| formula | symmetry | theory | result |
|---|---|---|---|
| triclinic Zn$_{3}$Cd$_{2}$S$_{4}$Se | P1, No. 1 | Stillinger-Weber (force field) | G$_{VRH}$ 35.28 GPa; aggregate Young's modulus Y (VRH) 91.06 GPa; frequency of the highest optical mode at Γ in the computed cell 450.5 cm⁻¹; Cd$_{5}$S$_{4}$Se–Zn$_{5}$S$_{4}$Se mixing energy (I-4 endmembers as reference) 13.22 meV atom⁻¹; Poisson's ratio (Voigt–Reuss–Hill average) 0.291; aggregate compressional wave velocity V$_{P}$ 5.068 km/s |
| Nb4V2C3 | P31m | MACE-MPA-0 (machine-learned potential) | G$_{VRH}$ 72.34 GPa; aggregate Young's modulus Y (VRH) 196.6 GPa; elastic constant C$_{11}$ 390.0 GPa; elastic constant C$_{12}$ 158.6 GPa; elastic constant C$_{13}$ 152.8 GPa; elastic constant C$_{33}$ 385.6 GPa |
| RbAlF2Cl2 | P4/mmm | PET-MAD-S 1.6 (machine-learned potential) | G$_{VRH}$ 37.18 GPa; aggregate Young's modulus Y (VRH) 91.33 GPa; elastic constant C$_{11}$ 132.8 GPa; elastic constant C$_{12}$ 21.49 GPa; elastic constant C$_{13}$ 29.31 GPa; elastic constant C$_{33}$ 85.74 GPa |
| Sr3SeTeS | C2/m | PET-OMAD-S (machine-learned potential) | G$_{VRH}$ 26.43 GPa; aggregate Young's modulus Y (VRH) 65.75 GPa; frequency of the highest optical mode at Γ in the computed cell 209.5 cm⁻¹; Sr$_{3}$SeTe$_{2}$–Sr$_{3}$SeS$_{2}$ mixing energy (P-3m1 endmembers as reference) 34.91 meV atom⁻¹; Poisson's ratio (Voigt–Reuss–Hill average) 0.244; aggregate compressional wave velocity V$_{P}$ 4.157 km/s |
| triclinic AgGaP$_{2}$SeS$_{5}$ | P1, No. 1 | MACE-MPA-0+D3(BJ) (machine-learned potential) | G$_{VRH}$ 17.44 GPa; aggregate Young's modulus Y (VRH) 44.48 GPa; frequency of the highest optical mode at Γ in the computed cell 538.9 cm⁻¹; AgGaP$_{2}$S$_{6}$–AgGaP$_{2}$Se$_{6}$ mixing energy (C2 endmembers as reference) 5.124 meV atom⁻¹; Poisson's ratio (Voigt–Reuss–Hill average) 0.276 |
| In2Ga2Se3Te | Pm | MACE-MPA-0+D3(BJ) (machine-learned potential) | G$_{VRH}$ 16.52 GPa; aggregate Young's modulus Y (VRH) 41.35 GPa; Poisson's ratio (Voigt–Reuss–Hill average) 0.252 |
| tetragonal In$_{4}$Ga$_{3}$N$_{7}$ | I-4m2, No. 119 | MACE-MPA-0 (machine-learned potential) | G$_{VRH}$ 58.79 GPa; aggregate Young's modulus Y (VRH) 152.4 GPa; elastic constant C$_{11}$ 221.7 GPa; elastic constant C$_{12}$ 44.93 GPa; elastic constant C$_{13}$ 102.7 GPa; elastic constant C$_{33}$ 175.7 GPa |
| rhombohedral Pt$_{2}$AgCu$_{4}$ | R3m, No. 160 | EAM (force field) | G$_{VRH}$ 39.70 GPa; aggregate Young's modulus Y (VRH) 108.9 GPa; elastic constant C$_{11}$ 226.6 GPa; elastic constant C$_{12}$ 125.0 GPa; elastic constant C$_{13}$ 91.48 GPa; elastic constant C$_{33}$ 206.5 GPa |
| trigonal NaRhS$_{2}$ | P-3m1, No. 164 | MACE-MPA-0 (machine-learned potential) | G$_{VRH}$ 22.94 GPa; aggregate Young's modulus Y (VRH) 58.92 GPa; elastic constant C$_{11}$ 112.8 GPa; elastic constant C$_{12}$ 29.42 GPa; elastic constant C$_{13}$ 21.11 GPa; elastic constant C$_{33}$ 61.05 GPa |
| monoclinic Ti$_{10}$B$_{5}$CSi$_{4}$ | Pm, No. 6 | PET-MAD-S 1.6 (machine-learned potential) | G$_{VRH}$ 92.36 GPa; aggregate Young's modulus Y (VRH) 230.0 GPa; frequency of the highest optical mode at Γ in the computed cell 666.0 cm⁻¹; Ti$_{5}$C$_{3}$Si$_{2}$–Ti$_{5}$B$_{3}$Si$_{2}$ mixing energy (R-3m endmembers as reference) -6.351 meV atom⁻¹; Poisson's ratio (Voigt–Reuss–Hill average) 0.245; aggregate compressional wave velocity V$_{P}$ 8.143 km/s |
| Cd3Zn3Te3SSe2 | Cm | Stillinger-Weber (force field) | G$_{VRH}$ 27.08 GPa; aggregate Young's modulus Y (VRH) 70.68 GPa; frequency of the highest optical mode at Γ in the computed cell 402.6 cm⁻¹; Cd$_{3}$Zn$_{3}$S$_{4}$Se$_{2}$–Cd$_{3}$Zn$_{3}$Te$_{4}$Se$_{2}$ mixing energy (Cm endmembers as reference) 20.08 meV atom⁻¹; Poisson's ratio (Voigt–Reuss–Hill average) 0.305; aggregate compressional wave velocity V$_{P}$ 4.159 km/s |
| monoclinic InAlSe$_{2}$ | Cc, No. 9 | PET-OMAD-S (machine-learned potential) | G$_{VRH}$ 14.50 GPa; aggregate Young's modulus Y (VRH) 36.24 GPa; Poisson's ratio (Voigt–Reuss–Hill average) 0.250; aggregate compressional wave velocity V$_{P}$ 2.996 km/s; shear sound speed (polycrystalline) 1.730 km/s; elastic Debye temperature θ$_{D}$ 193.8 K |
| monoclinic K$_{2}$CaSn$_{2}$S$_{4}$ | C2/m, No. 12 | SevenNet-l3i5 (machine-learned potential) | G$_{VRH}$ 8.21 GPa; aggregate Young's modulus Y (VRH) 21.40 GPa; Poisson's ratio (Voigt–Reuss–Hill average) 0.303; aggregate compressional wave velocity V$_{P}$ 3.236 km/s; shear sound speed (polycrystalline) 1.721 km/s; elastic Debye temperature θ$_{D}$ 179.9 K |
| orthorhombic CaZr$_{2}$TeO$_{8}$ | Cmmm, No. 65 | MACE-MPA-0 (machine-learned potential) | G$_{VRH}$ 70.76 GPa; aggregate Young's modulus Y (VRH) 184.1 GPa; Poisson's ratio (Voigt–Reuss–Hill average) 0.300 |
| TiNbMo4Ru2 | R-3m | PET-MAD-S 1.6 (machine-learned potential) | G$_{VRH}$ 79.70 GPa; aggregate Young's modulus Y (VRH) 210.1 GPa; elastic constant C$_{11}$ 296.5 GPa; elastic constant C$_{12}$ 137.9 GPa; elastic constant C$_{13}$ 143.2 GPa; elastic constant C$_{33}$ 292.0 GPa |
| monoclinic InAuNiSn | C2/m, No. 12 | MACE-MPA-0 (machine-learned potential) | G$_{VRH}$ 30.73 GPa; aggregate Young's modulus Y (VRH) 82.12 GPa; Poisson's ratio (Voigt–Reuss–Hill average) 0.336; aggregate compressional wave velocity V$_{P}$ 3.531 km/s; shear sound speed (polycrystalline) 1.754 km/s; elastic Debye temperature θ$_{D}$ 214.7 K |
| monoclinic Ag$_{2}$In$_{2}$STe$_{3}$ | C2, No. 5 | GGA-PBEsol | G$_{VRH}$ 14.69 GPa; aggregate Young's modulus Y (VRH) 39.95 GPa; Poisson's ratio (Voigt–Reuss–Hill average) 0.359; aggregate compressional wave velocity V$_{P}$ 3.377 km/s; shear sound speed (polycrystalline) 1.582 km/s; elastic Debye temperature θ$_{D}$ 169.9 K |
| orthorhombic Mg$_{8}$SeTe$_{7}$ | Pmm2, No. 25 | HSE | G$_{VRH}$ 13.93 GPa; aggregate Young's modulus Y (VRH) 37.25 GPa; Poisson's ratio (Voigt–Reuss–Hill average) 0.337; aggregate compressional wave velocity V$_{P}$ 3.918 km/s; shear sound speed (polycrystalline) 1.941 km/s; elastic Debye temperature θ$_{D}$ 202.7 K |
| orthorhombic Hf$_{4}$Zr$_{2}$AlAs$_{2}$ | Amm2, No. 38 | PET-OMat-S (machine-learned potential) | G$_{VRH}$ 53.78 GPa; aggregate Young's modulus Y (VRH) 140.8 GPa; frequency of the highest optical mode at Γ in the computed cell 427.3 cm⁻¹; Zr$_{6}$AlAs$_{2}$–Hf$_{6}$AlAs$_{2}$ mixing energy (P-62m endmembers as reference) 28.95 meV atom⁻¹; Poisson's ratio (Voigt–Reuss–Hill average) 0.309; aggregate compressional wave velocity V$_{P}$ 4.429 km/s |
| hexagonal Ti$_{2}$FeAl$_{3}$ | P6$_{3}$/mmc, No. 194 | SevenNet-l3i5 (machine-learned potential) | G$_{VRH}$ 65.28 GPa; aggregate Young's modulus Y (VRH) 169.0 GPa; elastic constant C$_{11}$ 227.0 GPa; elastic constant C$_{12}$ 107.1 GPa; elastic constant C$_{13}$ 83.08 GPa; elastic constant C$_{33}$ 235.2 GPa |
| orthorhombic Ta$_{7}$NbPb | Imm2, No. 44 | SevenNet-0 (machine-learned potential) | G$_{VRH}$ 22.85 GPa; aggregate Young's modulus Y (VRH) 65.46 GPa; frequency of the highest optical mode at Γ in the computed cell 140.1 cm⁻¹; Nb$_{8}$Pb–Ta$_{8}$Pb mixing energy (I4/mmm endmembers as reference) -0.980 meV atom⁻¹; Poisson's ratio (Voigt–Reuss–Hill average) 0.432; aggregate compressional wave velocity V$_{P}$ 3.528 km/s |
| tetragonal ScGeSe | P4/nmm, No. 129 | MACE-MPA-0 (machine-learned potential) | G$_{VRH}$ 47.67 GPa; aggregate Young's modulus Y (VRH) 115.1 GPa; elastic constant C$_{11}$ 162.0 GPa; elastic constant C$_{12}$ 45.91 GPa; elastic constant C$_{13}$ 31.97 GPa; elastic constant C$_{33}$ 82.15 GPa |
| BaSrPBr | R3m | PET-OMat-S+D3(BJ) (machine-learned potential) | G$_{VRH}$ 17.32 GPa; aggregate Young's modulus Y (VRH) 43.54 GPa; elastic constant C$_{11}$ 58.39 GPa; elastic constant C$_{12}$ 16.97 GPa; elastic constant C$_{13}$ 20.15 GPa; elastic constant C$_{33}$ 40.18 GPa |
| CdSiP2 | I-42d | r²SCAN | G$_{VRH}$ 43.02 GPa; aggregate Young's modulus Y (VRH) 110.2 GPa; elastic constant C$_{11}$ 128.0 GPa; elastic constant C$_{12}$ 58.96 GPa; elastic constant C$_{13}$ 67.21 GPa; elastic constant C$_{33}$ 110.4 GPa |
| CaCo2B2N | I4/mmm | PET-OMat-S (machine-learned potential) | G$_{VRH}$ 82.77 GPa; aggregate Young's modulus Y (VRH) 214.8 GPa; elastic constant C$_{11}$ 243.7 GPa; elastic constant C$_{12}$ 145.1 GPa; elastic constant C$_{13}$ 122.6 GPa; elastic constant C$_{33}$ 331.0 GPa |
| tetragonal Sc$_{2}$Ti$_{2}$CBi$_{2}$ | I4/mmm, No. 139 | PET-MAD-S 1.6 (machine-learned potential) | G$_{VRH}$ 34.47 GPa; aggregate Young's modulus Y (VRH) 90.01 GPa; elastic constant C$_{11}$ 148.2 GPa; elastic constant C$_{12}$ 55.09 GPa; elastic constant C$_{13}$ 32.23 GPa; elastic constant C$_{33}$ 159.5 GPa |
| tetragonal VHg$_{2}$Ga | P4/mmm, No. 123 | PET-OMat-S (machine-learned potential) | G$_{VRH}$ 23.03 GPa; aggregate Young's modulus Y (VRH) 60.97 GPa; elastic constant C$_{11}$ 91.70 GPa; elastic constant C$_{12}$ 60.73 GPa; elastic constant C$_{13}$ 36.89 GPa; elastic constant C$_{33}$ 76.17 GPa |
| RbCd4P2As | R-3m | MACE-MPA-0 (machine-learned potential) | G$_{VRH}$ 16.42 GPa; aggregate Young's modulus Y (VRH) 42.89 GPa; elastic constant C$_{11}$ 70.81 GPa; elastic constant C$_{12}$ 34.08 GPa; elastic constant C$_{13}$ 21.87 GPa; elastic constant C$_{33}$ 46.50 GPa |
| orthorhombic RuNiGaAl | Pmmm, No. 47 | SevenNet-l3i5 (machine-learned potential) | G$_{VRH}$ 48.92 GPa; aggregate Young's modulus Y (VRH) 134.4 GPa; Poisson's ratio (Voigt–Reuss–Hill average) 0.374 |
| InGa3Al2N3AsP2 | P1 | PET-OMat-S (machine-learned potential) | G$_{VRH}$ 43.06 GPa; aggregate Young's modulus Y (VRH) 111.3 GPa; frequency of the highest optical mode at Γ in the computed cell 512.1 cm⁻¹; Ga$_{4}$Al$_{2}$N$_{3}$AsP$_{2}$–In$_{4}$Al$_{2}$N$_{3}$AsP$_{2}$ mixing energy (R3 endmembers as reference) 42.97 meV atom⁻¹; Poisson's ratio (Voigt–Reuss–Hill average) 0.292; Vickers hardness predicted by an empirical model 6.503 GPa |
| La3Li3Bi3Sb | Cc | MACE-MPA-0 (machine-learned potential) | G$_{VRH}$ 28.60 GPa; aggregate Young's modulus Y (VRH) 69.54 GPa; frequency of the highest optical mode at Γ in the computed cell 386.4 cm⁻¹; La$_{3}$Li$_{3}$Bi$_{4}$–La$_{3}$Li$_{3}$Sb$_{4}$ mixing energy (I-43d endmembers as reference) 0.781 meV atom⁻¹; Poisson's ratio (Voigt–Reuss–Hill average) 0.215; aggregate compressional wave velocity V$_{P}$ 3.270 km/s |
| monoclinic Ca$_{2}$Ni$_{2}$Ga$_{3}$ | C2/m, No. 12 | MACE-MPA-0 (machine-learned potential) | G$_{VRH}$ 33.87 GPa; aggregate Young's modulus Y (VRH) 84.83 GPa; Poisson's ratio (Voigt–Reuss–Hill average) 0.252; aggregate compressional wave velocity V$_{P}$ 4.436 km/s; shear sound speed (polycrystalline) 2.554 km/s; elastic Debye temperature θ$_{D}$ 318.8 K |